DFT results

| Compound | System | Method | Remark | PKa at 25 °C |
|---|---|---|---|---|
| proton dissociation step [Zn(C2H3N3)(H2O)5]^2+ <=> [Zn(C2H2N3)(H2O)5]^+ + H^+ in water | ligand, in any protonation state: 1,2,4-triazole | LC-ωPBE-D3(BJ)/SMD//B3LYP-D4 with no outer waters and a literature proton hydration energy | the same calculation in ωB97M-V/SMD missed its lab check; the method's mean absolute error on like measurements is 4.1 log units | 9.6 |
| acid dissociation [Ga(C6H4O2)(H2O)4]⁺ ⇌ [Ga(C6H4O2)(OH)(H2O)3] + H⁺ in water | ligand, in any protonation state: catecholate | PBE0-D3(BJ)/SMD//B3LYP-D4 with no outer waters and a literature proton hydration energy | the same calculation in ωB97M-V/SMD missed its lab check; the method's mean absolute error on like measurements is 4.1 log units | 2.7 |
| formation of [MoO3(O2)]²⁻(aq) and H⁺(aq) from [MoO2(O2)(OH)]⁻(aq) | ligand, in any protonation state: peroxide | ωB97M-V/SMD//B3LYP-D4 with 12 explicit outer waters plus a DLPNO-CCSD(T) correction found without them | the same calculation in ωB97M-V/SMD missed its lab check; the method's mean absolute error on like measurements is 1.9 log units | 8.3 |
| reaction [ReO3Cl(H2O)2](aq) ⇌ [ReO3Cl(OH)(H2O)]⁻(aq) + H⁺(aq) | - | PBE0-D3(BJ)/SMD//B3LYP-D4 with 12 explicit outer waters | the same calculation in ωB97M-V/SMD missed its lab check; the method's mean absolute error on like measurements is 2.2 log units; a species may have a lower form | 2.2 |
| proton dissociation step [TiF(OH)(H2O)4]^2+ <=> [TiOF(H2O)4]^+ + H^+ in water | - | ωB97M-V/SMD//B3LYP-D4 with 12 explicit outer waters plus a DLPNO-CCSD(T) correction found without them | the same calculation in ωB97M-V/SMD missed its lab check; the method's mean absolute error on like measurements is 1.9 log units; a structure keeps a stray imaginary mode | -6.5 |
| reaction [NbOF3(H2O)2](aq) ⇌ [NbOF3(OH)(H2O)]⁻(aq) + H⁺(aq) | - | DLPNO-CCSD(T)/CBS//B3LYP-D4 plus ωB97M-V/SMD solvation with no outer waters and a literature proton hydration energy | the same calculation in ωB97M-V/SMD missed its lab check; the method's mean absolute error on like measurements is 4.4 log units | 1.9 |
| Bi(OH)3(aq) + H2O = Bi(OH)4⁻ + H⁺ | - | DLPNO-CCSD(T)/CBS//B3LYP-D4 plus ωB97M-V/SMD solvation with no outer waters and a literature proton hydration energy | the same calculation in ωB97M-V/SMD missed its lab check; the method's mean absolute error on like measurements is 4.4 log units | 19.0 |
| the aqueous equilibrium NH2OH ⇌ NH2O⁻ + H⁺ | ligand, in any protonation state: hydroxylamine | DLPNO-CCSD(T)/CBS//B3LYP-D4 plus ωB97M-V/SMD solvation with no outer waters and a literature proton hydration energy | the same calculation in ωB97M-V/SMD missed its lab check; the method's mean absolute error on like measurements is 3.2 log units | 26.5 |
| acid dissociation equilibrium [Ga(NH2OH)(H2O)5]³⁺ ⇌ [Ga(NH2OH)(OH)(H2O)4]²⁺ + H⁺ in water | ligand, in any protonation state: hydroxylamine | r2SCAN-D4/SMD//B3LYP-D4 with 12 explicit outer waters | the same calculation in ωB97M-V/SMD missed its lab check; the method's mean absolute error on like measurements is 2.6 log units | -0.6 |
| formation of [Co(C6H4O2)(OH)(H2O)]⁻ from [Co(C6H4O2)(H2O)4] in aqueous solution with release of 2 H2O and one H⁺ | ligand, in any protonation state: catecholate | ωB97M-V/C-PCM//B3LYP-D4 with no outer waters and a literature proton hydration energy | the same calculation in ωB97M-V/SMD missed its lab check | 9.5 |
| the aqueous equilibrium [Ni(H2O)6]²⁺ ⇌ [Ni(OH)(H2O)5]⁺ + H⁺ | - | r2SCAN-D4/SMD//B3LYP-D4 with no outer waters and a literature proton hydration energy | the same calculation in ωB97M-V/SMD missed its lab check; the method's mean absolute error on like measurements is 4.0 log units | 9.1 |
| acid dissociation [Ni(HSO4)(H2O)5]⁺ ⇌ [Ni(SO4)(H2O)5] + H⁺ in water | ligand, in any protonation state: sulfate | r2SCAN-D4/SMD//B3LYP-D4 with no outer waters and a literature proton hydration energy | the same calculation in ωB97M-V/SMD missed its lab check; the method's mean absolute error on like measurements is 4.0 log units | -2.4 |